## amorphous InGaZnO4 of low density (5.53 g/cm³), In atom (bonded to 5 O at 2.03 to 2.27 Å), defect-free, quenched sample 5
HSE06 on r²SCAN geometries results
remark: such values missed their lab check, which had only other elements; a learned potential made the glass
quadrupole coupling C_Q of ¹¹⁵In: -260 MHz